Simulation summary

compound	symmetry	case	theory	remark	CQ(⁹¹Zr) [MHz]	spin density integrated over the atom's Voronoi cell [electrons]
monoclinic zirconium oxide	#14	Ba on the Zr site, charge -1, spin 1/2, about C1 symmetry, nucleus: Zr with 7 O at 2.05 to 2.23 Å, 2.19 Å from the atom with the most spin	DD-PBE0 on HSE06 geometries	this charge is never the stable one	21.5	-0.007